Simulation summary

[PET-OMat-S (machine-learned potential)] TaNbC2 (P4/mmm), +1.5% uniaxial strain along [110], other dimensions held: strain energy per atom = 4.576 meV/atom, uniaxial tensile stress (negative in compression) = 8.366 GPa